Relaxed structures from a DFT study of the reaction N-Ti(NMe2)3* + NH3 + NH3 → N-Ti(NH2)(NMe2)2* + HNMe2 + NH3 (co-reactant's ligand exchange; following N-H* + Ti(NMe2)4 → N-Ti(NMe2)3* + HNMe2; the grafted Ti is bonded to one NH of the surface) on β-Si3N4(0001) with 6.0 NH2 and 6.0 NH per nm²

They can include metastable forms, forms that only their symmetry keeps from distorting, and reference structures, such as a clean host or a free molecule. Many lattices were held, and may come from another functional. Learned potentials proposed many of the starting structures, and made any amorphous part.

A slab (4 C, 58 H, 72 N, 45 Si and 1 Ti atoms), relaxed in r2SCAN+rVV10 with the first 60 atoms held:
180
Lattice="13.1581 0 0 -6.5791 11.3953 0 0 0 27.5" pbc="T T F"
H 10.907 0.976 6
H 6.859 1.361 6
H 1.971 1.461 6
H 4.328 4.775 6
H 0.28 5.159 6
H 8.55 5.26 6
H -2.251 8.573 6
H 6.859 8.958 6
H 1.971 9.058 6
H 4.546 1.866 6.36
H -0.657 2.727 6.36
H 9.269 3.005 6.359
H -2.033 5.664 6.36
H 5.922 6.525 6.36
H 2.689 6.803 6.359
H 4.546 9.463 6.36
H -0.657 10.323 6.36
H -3.89 10.602 6.359
N 8.772 0 7.197
Si 10.487 0.212 7.197
Si 7.731 1.379 7.197
Si 1.52 2.207 7.197
N -0.203 2.392 7.197
N 4.609 2.426 7.197
N 8.752 2.779 7.197
N 2.193 3.798 7.197
Si 3.908 4.011 7.197
Si 1.152 5.177 7.197
Si 8.099 6.006 7.197
N -1.97 6.225 7.197
N 6.376 6.191 7.197
N 2.173 6.577 7.197
N -4.386 7.597 7.197
Si -2.672 7.809 7.197
Si 7.731 8.975 7.197
Si 1.52 9.804 7.197
N -0.203 9.989 7.197
N 4.609 10.023 7.197
N -4.406 10.375 7.197
N 4.386 0 8.649
N 10.985 1.02 8.649
N 1.97 1.372 8.649
N 6.783 1.406 8.649
Si 5.059 1.591 8.649
Si -1.152 2.42 8.649
Si 9.251 3.586 8.649
N -2.193 3.799 8.649
N 4.406 4.818 8.649
N 0.203 5.205 8.649
N 8.549 5.171 8.649
Si -1.52 5.389 8.649
Si 5.427 6.218 8.649
Si 2.672 7.384 8.649
N 4.386 7.597 8.649
N -2.173 8.617 8.649
N 1.97 8.969 8.649
N 6.782 9.003 8.649
Si 5.059 9.188 8.649
Si -1.152 10.017 8.649
Si -3.908 11.183 8.649
N 8.772 0 10.13
Si 10.493 0.2 10.101
Si 7.739 1.39 10.101
Si 1.506 2.208 10.101
N -0.218 2.393 10.093
N 4.616 2.413 10.094
N 8.76 2.793 10.094
N 2.194 3.799 10.131
Si 3.914 3.999 10.101
Si 1.16 5.189 10.101
Si 8.086 6.007 10.101
N -1.961 6.213 10.094
N 6.36 6.189 10.095
N 2.183 6.59 10.095
N -4.386 7.598 10.132
Si -2.665 7.798 10.102
Si 7.738 8.987 10.101
Si 1.507 9.804 10.103
N -0.218 9.989 10.093
N 4.617 10.009 10.095
N -4.399 10.389 10.093
N 4.386 -0.001 11.645
N 10.992 1.003 11.551
N 1.952 1.375 11.555
N 6.792 1.424 11.555
Si 5.074 1.585 11.554
Si -1.163 2.408 11.554
Si 9.25 3.603 11.555
N -2.19 3.8 11.645
N 4.414 4.799 11.557
N 0.218 5.222 11.555
N 8.533 5.175 11.555
Si -1.503 5.387 11.556
Si 5.419 6.206 11.557
Si 2.668 7.401 11.556
N -2.167 8.601 11.556
N 1.952 8.972 11.557
N 6.794 9.018 11.556
Si 5.073 9.185 11.558
Si -1.161 10.005 11.554
Si -3.911 11.198 11.554
N 4.387 7.596 11.652
N -0.159 2.418 12.937
N 4.558 2.444 12.94
N 8.761 2.727 12.936
N 6.426 6.222 12.938
N -2.012 6.254 12.937
N 2.188 6.514 12.945
N -0.152 10.019 12.931
N 4.557 10.053 12.938
N -4.401 10.321 12.936
Si 10.476 0.236 13.017
Si 7.727 1.369 13.012
Si 1.533 2.205 13.018
Si 3.898 4.018 13.016
Si 1.143 5.155 13.018
Si 8.123 6.008 13.018
Si -2.674 7.827 13.022
Si 7.728 8.959 13.015
Si 1.544 9.813 13.026
N 8.771 0.008 13.165
N 2.193 3.794 13.183
N -4.382 7.599 13.181
H 4.123 1.811 13.613
H 9.525 2.661 13.612
H -0.503 3.092 13.623
H -2.43 5.621 13.621
H 2.978 6.412 13.587
H 6.091 6.908 13.616
H 4.154 9.424 13.633
H -3.637 10.267 13.612
H -0.513 10.665 13.632
H 1.849 7.969 14.313
N 10.885 1.136 14.428
N 6.738 1.333 14.439
N 2.098 1.367 14.42
N 4.34 4.929 14.419
N 0.136 5.083 14.418
N 8.687 5.175 14.422
N -2.245 8.727 14.433
N 6.72 8.898 14.42
N 2.032 8.973 14.45
H 1.792 0.409 14.534
H 6.057 2.083 14.496
H 8.397 4.214 14.545
H 5.322 5.146 14.532
H 6.069 9.664 14.538
H 11.864 1.335 14.585
H -0.525 5.835 14.561
H -1.269 8.917 14.624
H 10.443 0.724 15.249
H 7.306 1.311 15.281
H 2.014 1.887 15.284
H 3.935 4.586 15.281
H 0.619 4.846 15.274
H 8.62 5.701 15.283
H -2.719 8.423 15.273
H 7.222 8.71 15.28
H -0.319 10.956 15.885
H 2.189 6.486 16.036
H 4.577 9.331 16.346
Ti 1.806 9.507 16.274
N 0.115 10.334 16.564
H 5.245 10.946 16.632
N 3.141 10.78 16.872
C 4.479 10.227 16.971
C 2.159 6.631 17.119
H -0.543 10.126 17.306
H 10.246 1.362 17.419
N 1.956 8.021 17.445
H 1.351 6.001 17.527
H 3.11 6.257 17.534
H 8.533 0.929 17.634
C 9.555 0.552 17.709
H 4.732 9.942 18.007
H 9.759 0.33 18.772
C 1.983 8.283 18.868
H 1.875 9.355 19.066
H 2.929 7.95 19.325
H 1.164 7.763 19.388

A slab (4 C, 58 H, 72 N, 45 Si and 1 Ti atoms), relaxed in r2SCAN+rVV10 with the first 60 atoms held:
180
Lattice="13.1581 0 0 -6.5791 11.3953 0 0 0 27.5" pbc="T T F"
H 10.907 0.976 6
H 6.859 1.361 6
H 1.971 1.461 6
H 4.328 4.775 6
H 0.28 5.159 6
H 8.55 5.26 6
H -2.251 8.573 6
H 6.859 8.958 6
H 1.971 9.058 6
H 4.546 1.866 6.36
H -0.657 2.727 6.36
H 9.268 3.005 6.359
H -2.033 5.664 6.36
H 5.922 6.525 6.36
H 2.69 6.803 6.359
H 4.546 9.463 6.36
H -0.657 10.323 6.36
H -3.89 10.602 6.359
N 8.772 0 7.197
Si 10.487 0.212 7.197
Si 7.731 1.378 7.197
Si 1.52 2.207 7.197
N -0.203 2.392 7.197
N 4.609 2.426 7.197
N 8.752 2.779 7.197
N 2.193 3.798 7.197
Si 3.908 4.011 7.197
Si 1.152 5.177 7.197
Si 8.099 6.006 7.197
N -1.97 6.225 7.197
N 6.376 6.19 7.197
N 2.173 6.577 7.197
N -4.386 7.597 7.197
Si -2.672 7.809 7.197
Si 7.731 8.975 7.197
Si 1.52 9.804 7.197
N -0.203 9.989 7.197
N 4.609 10.023 7.197
N -4.406 10.375 7.197
N 4.386 0 8.649
N 10.985 1.02 8.649
N 1.97 1.372 8.649
N 6.782 1.406 8.649
Si 5.059 1.591 8.649
Si -1.152 2.42 8.649
Si 9.251 3.586 8.649
N -2.193 3.798 8.649
N 4.406 4.818 8.649
N 0.203 5.205 8.649
N 8.549 5.171 8.649
Si -1.52 5.39 8.649
Si 5.427 6.218 8.649
Si 2.672 7.384 8.649
N 4.386 7.597 8.649
N -2.173 8.617 8.649
N 1.97 8.969 8.649
N 6.782 9.003 8.649
Si 5.059 9.188 8.649
Si -1.152 10.017 8.649
Si -3.908 11.183 8.649
Si 10.493 0.199 10.1
Si 7.739 1.388 10.1
Si 1.505 2.207 10.102
N -0.219 2.392 10.094
N 4.616 2.413 10.094
N 8.76 2.79 10.092
N 2.193 3.799 10.133
Si 3.914 3.998 10.101
Si 1.16 5.19 10.102
Si 8.085 6.008 10.1
N -1.962 6.211 10.095
N 6.36 6.191 10.094
N 2.182 6.592 10.096
N -4.386 7.598 10.13
Si -2.665 7.797 10.101
Si 7.737 8.988 10.102
Si 1.506 9.802 10.107
N -0.219 9.988 10.093
N 4.618 10.009 10.096
N -4.401 10.39 10.095
N 2.194 11.393 10.132
N 4.383 0 11.643
N 10.993 1.001 11.552
N 1.951 1.375 11.556
N 6.795 1.417 11.551
Si 5.077 1.584 11.554
Si -1.163 2.407 11.556
Si 9.244 3.602 11.551
N 10.964 3.797 11.648
N 4.412 4.801 11.554
N 0.216 5.22 11.557
N 8.533 5.175 11.551
Si -1.505 5.384 11.556
Si 5.417 6.207 11.555
Si 2.667 7.404 11.558
N -2.166 8.599 11.554
N 1.946 8.973 11.566
N 6.794 9.017 11.557
Si 5.075 9.187 11.559
Si -1.164 10.007 11.553
Si -3.914 11.197 11.557
N 4.387 7.599 11.654
N -0.154 2.427 12.936
N 4.57 2.449 12.936
N 8.74 2.731 12.931
N -2.018 6.248 12.937
N 6.424 6.215 12.935
N 2.192 6.511 12.941
N -0.164 10.03 12.934
N 4.565 10.059 12.943
N -4.406 10.32 12.94
Si 10.469 0.237 13.016
Si 7.718 1.364 13.017
Si 1.54 2.207 13.019
Si 3.904 4.017 13.014
Si 1.148 5.156 13.017
Si 8.118 6.005 13.014
Si -2.681 7.821 13.014
Si 7.725 8.956 13.019
Si 1.528 9.806 13.043
N 8.77 0.002 13.183
N 2.198 3.796 13.184
N -4.384 7.594 13.177
H 4.167 1.816 13.628
H 9.5 2.69 13.61
H -0.482 3.128 13.604
H -2.442 5.615 13.617
H 2.974 6.419 13.593
H 6.094 6.904 13.613
H 4.168 9.426 13.638
H -3.644 10.27 13.62
H -0.506 10.713 13.613
H 1.806 7.956 14.337
N 10.904 1.153 14.405
N 6.741 1.279 14.43
N 2.098 1.373 14.427
N 4.354 4.921 14.419
N 0.14 5.09 14.42
N 8.676 5.172 14.423
N -2.231 8.726 14.415
N 6.725 8.86 14.423
H 5.341 5.12 14.531
H -0.525 5.843 14.543
H -1.247 8.944 14.508
N 1.974 8.958 14.468
H 1.784 0.42 14.552
H 11.852 1.46 14.562
H 8.356 4.222 14.557
H 6.025 9.57 14.582
H 6.1 2.026 14.652
H 7.201 0.882 15.24
H 10.345 1.087 15.242
H 2.016 1.906 15.283
H 3.948 4.571 15.278
H 0.637 4.894 15.279
H 8.611 5.709 15.278
H -2.622 8.383 15.283
H 7.208 8.616 15.278
H 4.639 10.742 15.841
H 3.594 7.131 16.022
Ti 2.367 9.484 16.279
H -0.88 11.116 16.422
H -0.379 9.418 16.467
N 4.143 10.159 16.509
H 2.368 5.998 16.601
C 3.004 6.848 16.903
C -0.26 10.386 16.966
N 1.141 10.764 17.003
H 4.782 9.838 17.226
H 7.406 1.435 17.363
N 2.213 7.959 17.387
H 3.708 6.486 17.67
C 7.955 0.57 17.772
H 9.021 0.809 17.779
H -0.671 10.286 17.984
H 0.718 6.829 18.359
C 1.432 7.646 18.555
H 7.621 0.448 18.815
H 0.868 8.522 18.88
H 2.074 7.322 19.39

A slab (4 C, 58 H, 72 N, 45 Si and 1 Ti atoms), relaxed in r2SCAN+rVV10 with the first 60 atoms held:
180
Lattice="13.1581 0 0 -6.5791 11.3953 0 0 0 27.5" pbc="T T F"
H 10.907 0.976 6
H 6.859 1.361 6
H 1.971 1.461 6
H 4.328 4.775 6
H 0.28 5.159 6
H 8.55 5.26 6
H -2.251 8.573 6
H 6.859 8.958 6
H 1.971 9.058 6
H 4.546 1.866 6.36
H -0.657 2.727 6.36
H 9.268 3.005 6.359
H -2.033 5.664 6.36
H 5.922 6.525 6.36
H 2.69 6.803 6.359
H 4.546 9.463 6.36
H -0.657 10.323 6.36
H -3.89 10.602 6.359
N 8.772 0 7.197
Si 10.487 0.212 7.197
Si 7.731 1.378 7.197
Si 1.52 2.207 7.197
N -0.203 2.392 7.197
N 4.609 2.426 7.197
N 8.752 2.779 7.197
N 2.193 3.798 7.197
Si 3.908 4.011 7.197
Si 1.152 5.177 7.197
Si 8.099 6.006 7.197
N -1.97 6.225 7.197
N 6.376 6.19 7.197
N 2.173 6.577 7.197
N -4.386 7.597 7.197
Si -2.672 7.809 7.197
Si 7.731 8.975 7.197
Si 1.52 9.804 7.197
N -0.203 9.989 7.197
N 4.609 10.023 7.197
N -4.406 10.375 7.197
N 4.386 0 8.649
N 10.985 1.02 8.649
N 1.97 1.372 8.649
N 6.782 1.406 8.649
Si 5.059 1.591 8.649
Si -1.152 2.42 8.649
Si 9.251 3.586 8.649
N -2.193 3.798 8.649
N 4.406 4.818 8.649
N 0.203 5.205 8.649
N 8.549 5.171 8.649
Si -1.52 5.39 8.649
Si 5.427 6.218 8.649
Si 2.672 7.384 8.649
N 4.386 7.597 8.649
N -2.173 8.617 8.649
N 1.97 8.969 8.649
N 6.782 9.003 8.649
Si 5.059 9.188 8.649
Si -1.152 10.017 8.649
Si -3.908 11.183 8.649
N 8.772 0 10.129
Si 10.492 0.2 10.101
Si 7.738 1.389 10.102
Si 1.505 2.207 10.103
N -0.219 2.392 10.095
N 4.617 2.413 10.095
N 8.76 2.791 10.094
N 2.193 3.798 10.133
Si 3.913 3.998 10.101
Si 1.159 5.189 10.102
Si 8.085 6.006 10.102
N -1.962 6.211 10.094
N 6.36 6.19 10.095
N 2.181 6.59 10.094
N -4.386 7.597 10.131
Si -2.665 7.797 10.1
Si 7.738 8.987 10.1
Si 1.506 9.804 10.104
N -0.219 9.988 10.093
N 4.617 10.009 10.095
N -4.399 10.389 10.094
N 4.385 0.001 11.643
N 10.994 1 11.554
N 1.949 1.375 11.558
N 6.795 1.422 11.556
Si 5.077 1.586 11.556
Si -1.163 2.407 11.557
Si 9.245 3.599 11.557
N 10.964 3.796 11.644
N 4.412 4.8 11.557
N 0.215 5.219 11.557
N 8.528 5.171 11.556
Si -1.506 5.382 11.554
Si 5.417 6.206 11.556
Si 2.667 7.404 11.553
N 4.387 7.596 11.649
N -2.167 8.598 11.553
N 1.948 8.973 11.561
N 6.794 9.016 11.553
Si 5.075 9.183 11.555
Si -1.164 10.006 11.553
Si -3.912 11.199 11.555
N -0.159 2.425 12.94
N 4.565 2.448 12.941
N 8.753 2.725 12.94
N -2.022 6.244 12.934
N 6.419 6.218 12.941
N 2.19 6.51 12.934
N -0.161 10.027 12.932
N 4.558 10.047 12.938
N -4.399 10.318 12.936
Si 10.476 0.23 13.017
Si 7.725 1.361 13.019
Si 1.534 2.207 13.021
Si 3.897 4.018 13.013
Si 1.143 5.155 13.019
Si 8.114 6.003 13.019
Si -2.683 7.817 13.011
Si 7.729 8.956 13.01
Si 1.533 9.816 13.031
N 8.774 0.002 13.165
N 2.195 3.795 13.18
N 8.771 7.592 13.174
H 4.141 1.814 13.621
H 9.511 2.669 13.624
H -0.5 3.097 13.63
H -2.446 5.612 13.615
H 2.959 6.438 13.601
H 6.086 6.905 13.619
H 4.177 9.415 13.638
H -3.638 10.266 13.615
H -0.505 10.699 13.619
H 1.703 7.951 14.277
N 10.901 1.124 14.43
N 6.733 1.281 14.434
N 2.097 1.374 14.427
N 4.348 4.913 14.438
N 0.149 5.112 14.431
N 8.676 5.175 14.426
N -2.23 8.715 14.414
N 6.722 8.892 14.414
H 1.793 0.416 14.547
H 5.341 5.096 14.53
H -0.532 5.857 14.513
H -1.239 8.889 14.528
N 1.95 8.94 14.454
H 6.085 9.667 14.539
H 11.882 1.333 14.56
H 6.07 2.03 14.584
H 8.381 4.217 14.557
H 10.505 0.686 15.257
H 7.248 1.063 15.278
H 2.001 1.902 15.285
H 3.988 4.475 15.279
H 0.681 5.025 15.289
H 8.615 5.707 15.284
H -2.636 8.37 15.274
H 7.232 8.705 15.269
H 3.561 6.675 15.906
H -0.613 10.212 16.104
Ti 2.311 8.923 16.317
N 3.096 7.205 16.642
H 5.194 9.198 16.552
H 5.482 10.953 16.551
N 3.48 10.346 16.92
C 4.91 10.138 17.028
C -0.528 9.844 17.129
H 10.123 1.04 17.296
H -1.358 9.141 17.312
N 0.754 9.232 17.35
H 3.115 6.669 17.501
H 8.558 0.257 17.592
C 9.64 0.12 17.664
H -0.68 10.701 17.807
H 5.231 10.093 18.083
H 9.903 0.037 18.733
C 0.977 8.841 18.726
H 2.011 8.495 18.868
H 0.31 8.023 19.038
H 0.823 9.687 19.416
